Within r2SCAN+rVV10, the band of the O-H stretch of weakly hydrogen-bonded OH bonded to Si (the lower in wavenumber of 2 such; one mode per cell) at the reacting site before the step Hf-O-H* + TiCl4 → Hf-O-TiCl3* + HCl (earlier: HfCl4 binds at O-H and loses Cl as HCl, then H2O replaces the grafted group's Cl with OH, releasing HCl (three times)) on hydroxylated α-cristobalite SiO2(101) (single silanols, 4.9 OH/nm²) (supercell cross-section 1.6 nm²) (remark: such values missed their lab check in r2SCAN+rVV10; rough for a hydrogen-bonded group) is found to have an anharmonic wavenumber (Morse estimate) of 3484 cm-1.
Within r2SCAN+rVV10, the band of the antisymmetric N-H stretch of hydrogen-bonded NH2 bonded to Si (one mode per cell) at the reacting site after the step N-H* + RuCp2 → N-Ru(C5H5)* + CpH on β-Si3N4(0001) with 6.0 NH2/nm² and 6.0 NH/nm² (supercell cross-section 1.5 nm²) (remark: such values missed their lab check in r2SCAN+rVV10; the product may have lower forms; rough for a hydrogen-bonded group) is found to have an anharmonic wavenumber (Morse estimate) of 3405 cm-1.
Within r2SCAN+rVV10, the band of the O-H stretch of hydrogen-bonded OH bonded to Hf (one mode per cell) at the reacting site before the step O-H* + MoO2Cl2 → O-MoO2Cl* + HCl on amorphous HfO2 with a surface OH density of 6.7 nm⁻² (supercell cross-section 1.2 nm²) (remark: such values missed their lab check in r2SCAN+rVV10; one small patch, and a learned potential made the glass; rough for a hydrogen-bonded group) is found to have an anharmonic wavenumber (Morse estimate) of 3440 cm-1.